Simulation summary

formula, case, functional, remark, result
amorphous SiOCN with 11% H (modelled as Si40O40N18C10H14), "one Xe atom, at one cell's bottleneck, in a ring of 8 Si, 1 C, 2 N and 5 O atoms, centred 2.14 Å from the nearest atom of the undisturbed glass, closest contact Xe to H 2.49 Å, at the transition state", r2SCAN+rVV10, the glass is a bond-switching model, q_Bader(Xe) 0.05 e; greatest distance moved by any atom of the glass 0.40 Å; ΔE_strain of the amorphous host 0.54 eV
80° (1 0 1)/(1 -1 0) asymmetric grain boundary in MnP-type NiSi, -, r2SCAN + Landauer transport, this method missed its lab check on pure metals' clean boundaries; may not be converged, "area-specific resistance 2.11 fΩ m²; mean electron reflection probability for incidence from the (1 0 1) grain 57.3 %; mean electron reflection probability for incidence from the (1 -1 0) grain 55.5 %; area-normalised Landauer conductance, G/A 0.2666 ×10¹⁵ S/m²"